(0001) Al$_2$Cu surface (space group No. 164), slab thickness = 6.2 Å by PET-MAD-S 1.6 (machine-learned potential) -> surface energy per unit area 1.0 J/m²
(100) CoPtNi surface (space group No. 44), slab thickness = 4.0 Å by SevenNet-l3i5 (machine-learned potential) -> surface energy per unit area 2.3 J/m²
(11$\bar{2}$0) AgCuAl$_2$ surface (space group No. 187), slab thickness = 5.7 Å by r²SCAN+SOC (remark: doubtful: it includes the strain energy of another functional's geometry) -> surface energy per unit area 1.0 J/m²
(001) CdSnO$_3$ surface (space group No. 12), slab thickness = 14.1 Å by LAK (remark: doubtful: it includes the strain energy of another functional's geometry) -> surface energy per unit area 1.1 J/m²
(100) ordered Hf$_{0.5}$Ti$_{0.5}$O$_2$ surface (space group No. 4), slab thickness = 9.7 Å by PBEsol -> surface energy per unit area 1.4 J/m²
(010) FeTeS surface (space group No. 31), slab thickness = 9.7 Å by r2SCAN (remark: doubtful) -> surface energy per unit area 1.4 J/m²
(111) Co$_3$Cu surface (space group No. 221), slab thickness = 8.2 Å by EAM (force field) -> surface energy per unit area 1.8 J/m²
(11$\bar{2}$0) ordered Mg$_{0.5}$Zn$_{0.5}$O surface (space group No. 160), slab thickness = 9.8 Å by MACE-MPA-0 (machine-learned potential) -> surface energy per unit area 1.1 J/m²
(100) Cd$_4$ZnS$_2$Se$_3$ surface (space group No. 44), slab thickness = 4.2 Å by optB88-vdW (remark: doubtful: it includes the strain energy of another functional's geometry) -> surface energy per unit area 0.4 J/m²
(100) BaNiS$_2$ surface (space group No. 129), slab thickness = 4.4 Å by PBEsol (remark: doubtful: it includes the strain energy of another functional's geometry) -> surface energy per unit area 0.7 J/m²
In3PAsSb (space group P3m1), (11-20) surface, 4.4 Å film by PBE (remark: doubtful: it includes the strain energy of another functional's geometry) -> surface energy per unit area 0.3 J/m²
(100) ordered CdS$_{0.5}$Se$_{0.5}$ surface (space group No. 31), slab thickness = 8.4 Å by Stillinger-Weber (force field) -> surface energy per unit area 0.8 J/m²